ordered Mn2Ga0.5Al0.5 (C2/m), spin polarisation off
functional: r²SCAN
energy of formation: 0.3 eV/atom

MnCo3Si4 (R3)
functional: r²SCAN
root-mean-square Fermi velocity: 1.74 10⁵ m/s
plasma frequency along a: 0.34 eV
plasma frequency along b: 0.34 eV
plasma frequency along c: 0.88 eV

MgHf3N4 (R-3m), (01-18) surface plane
functional: r²SCAN
surface energy: 1.5 J/m2

MgCd2Se2S (Cmc21), interstitial Cl
functional: r²SCAN+rVV10
remark: with the framework broken
binding energy of one added Cl atom: -0.51 eV

Pt2Mo-type MoNi2 (Immm), interstitial H
functional: r²SCAN
binding energy of one added H atom: -0.17 eV
volume that one added H atom takes up: 2.3 Å³
change of the cell's net moment with one H atom added: 0.00 μB

Y2GaSi (P2_1/m)
functional: r²SCAN
shear modulus: 62 GPa
Young's modulus: 148 GPa

Y2AsO (Pmmn)
functional: r²SCAN
elongation of the equilibrium shape: 1.01
flatness of the equilibrium shape: 1.23
share of the equilibrium shape on its main form of face: 35 %
mean surface energy of the equilibrium shape: 1.079 J/m²
formation energy of a 5 nm particle: -2.297 eV per atom
sphericity of the equilibrium shape: 0.94

Zn8InTi7F48 (R-3)
functional: r²SCAN0
energy of formation: -3.3 eV/atom

HfMnAs (Pnma), (210) surface plane
functional: r²SCAN
surface energy: 1.4 J/m2

Ti5Si3C (P6_3/mcm), (21-32) surface plane
functional: PBEsol
surface energy: 2.6 J/m2

Sc4As3Se (Cmmm), (010) surface plane
functional: r²SCAN
adsorption energy of whole NH3 in r2SCAN: -1.05 eV

Zr3S (P4_2/n), (141) surface plane
functional: r²SCAN+rVV10
surface energy: 1.8 J/m2